[r²SCAN] (0001)-oriented CuNi₃ surface (P-6m2), outermost layer Ni, subsurface Ni and Ni and, on the other side, outermost layer Cu, subsurface Ni: mean specific surface energy = 1.80 J/m², mean direction-averaged surface stress (tensile positive) = 2.0 N/m
[r²SCAN] (100)-oriented Mn₂Y₂Si₂C surface (C2/m), outermost layer half a layer of Y, subsurface C and, on the other side, outermost layer half a layer of Y, subsurface Si: mean specific surface energy = 1.95 J/m², mean direction-averaged surface stress (tensile positive) = 0.6 N/m
[r²SCAN] La2Al3Ge4 (Cmce), (001) surface, ending in Al over Ge and, on the other side, ending in Ge over La: mean specific surface energy = 0.87 J/m², mean direction-averaged surface stress (tensile positive) = 1.5 N/m
[r²SCAN] (010)-oriented ordered Ga₀.₇₅Al₀.₂₅ surface (Cmmm), outermost layer half a layer of Ga, subsurface GaAl: mean specific surface energy = 0.58 J/m², mean direction-averaged surface stress (tensile positive) = 1.9 N/m
[r2SCAN+U] (110)-oriented V₃GaO₈ surface (Cm), outermost layer O, subsurface O, V and O and, on the other side, outermost layer O, subsurface O and Ga: mean specific surface energy = 0.65 J/m², mean direction-averaged surface stress (tensile positive) = 1.3 N/m
[r²SCAN] (001)-oriented TiAl3-type Ga₃Ta surface, outermost layer TaGa, subsurface 2 Ga and, on the other side, outermost layer 2 Ga, subsurface TaGa: mean specific surface energy = 1.36 J/m², mean direction-averaged surface stress (tensile positive) = 3.9 N/m
[r2SCAN+rVV10] (211)-oriented PrNaTe₂ surface (Fd-3m), outermost layer half a layer of PrNaTe2, subsurface PrNaTe2: mean specific surface energy = 0.73 J/m², filled surface-state level above Ev = 0.92 eV, mean direction-averaged surface stress (tensile positive) = 0.0 N/m
[r²SCAN] (010)-oriented CuIrCo₂Zr₈ surface (C222), outermost layer 4 Zr, subsurface 2 Zr and, on the other side, outermost layer 2 Zr, subsurface Co₂IrCu: mean specific surface energy = 1.87 J/m², mean direction-averaged surface stress (tensile positive) = 0.8 N/m
[r²SCAN] (1-10)-oriented SnZnCu₂Se₃S surface (P1), outermost layer CuSnSeS, subsurface CuSe and, on the other side, outermost layer ZnSe, subsurface CuSe: mean specific surface energy = 0.49 J/m², mean direction-averaged surface stress (tensile positive) = 0.5 N/m
[r²SCAN] Sc2Co12P7 (P-6), (11-20) surface, ending in Sc (out of Sc2P) over CoP and, on the other side, ending in Co over ScP (out of Sc2P), Co and P: mean specific surface energy = 2.24 J/m², mean direction-averaged surface stress (tensile positive) = 0.0 N/m
[r²SCAN] Li3Ga2 (R-3m), (01-12) surface, ending in Li over Li and Ga and, on the other side, ending in Li over Ga: mean specific surface energy = 0.80 J/m², mean direction-averaged surface stress (tensile positive) = 0.5 N/m
[r²SCAN] distrontium rhodate (Sr₂RhO₄) (I4/mmm), (101) facet, outermost layer half a layer of O, subsurface RhO and, on the other side, outermost layer half a layer of O, subsurface Sr: mean specific surface energy = 1.32 J/m², mean direction-averaged surface stress (tensile positive) = 0.1 N/m